Formula	Space group	Method	Remark	Onset of direct absorption at 1 per μm [eV]	Calculated onset above band gap [eV]	Onset of direct absorption at 10 per μm [eV]	Direct absorption at 589 nm [per μm]	Efficiency of an ideal solar cell 0.5 μm thick by direct absorption [%]
hexagonal scandium gallium oxide ScGaO3	P63cm	r2SCAN shifted to the HSE06 gap	-	5.22	0.23	5.94	0.00	0.0
monoclinic FeF3 (iron trifluoride)	C2/m	r2SCAN+U+rVV10 shifted to the HSE06 gap	-	5.18	0.05	5.23	0.00	0.0
orthorhombic bismuth indium tantalum oxide Bi2InTaO7	Imma	r2SCAN shifted to the HSE06 gap + spin-orbit coupling	-	3.16	0.31	3.53	0.00	3.1
monoclinic InMo2O7F	P2/c	r2SCAN shifted to the HSE06 gap	-	4.46	0.60	4.79	0.00	0.0
triclinic Li2SnSe3·7H2O	P-1	r2SCAN+rVV10 shifted to the HSE06 gap	-	3.16	0.17	3.35	0.00	3.1
monoclinic rubidium promethium bismuth sulfide Rb2PmBiS4	P2/m	r2SCAN+rVV10 shifted to the HSE06 gap	4f levels left out	3.07	0.34	3.62	0.00	3.7
monoclinic magnesium manganese sulfide Mg3MnS4	P2/c	r2SCAN shifted to the HSE06 gap	-	3.75	0.29	4.58	0.00	0.5
monoclinic actinium cadmium chloride Ac2CdCl8	C2/m	r2SCAN+rVV10 shifted to the HSE06 gap	-	5.19	0.10	6.07	0.00	0.0
orthorhombic BaH2I	Amm2	r2SCAN+rVV10 shifted to the HSE06 gap	-	4.79	0.73	5.03	0.00	0.0
C19H11NO2RuS	P-1	r2SCAN+rVV10 shifted to the HSE06 gap	-	3.24	0.01	3.75	0.00	2.4
orthorhombic zirconium tungsten nitride Zr3WN6	Cmc21	r2SCAN shifted to the HSE06 gap	-	2.95	0.35	3.19	0.00	4.5
trigonal lithium lead indium chloride LiPbInCl6	P-31c	r2SCAN+rVV10 shifted to the HSE06 gap	-	4.25	0.14	4.41	0.00	0.0
Sr2InTaO6	C2/m	r2SCAN shifted to the HSE06 gap	-	6.20	0.45	6.27	0.00	0.0
trigonal potassium actinium zinc hydride KAcZn2H8	P-3	r2SCAN shifted to the HSE06 gap	-	4.18	0.01	4.32	0.00	0.0
trigonal rubidium cobalt silver hydride Rb2CoAgH6	P-3m1	r2SCAN shifted to the HSE06 gap	-	3.64	0.08	4.09	0.00	0.8
monoclinic C9H4MnN2O4	P21/c	r2SCAN+rVV10 shifted to the HSE06 gap	-	3.93	0.00	5.13	0.00	0.1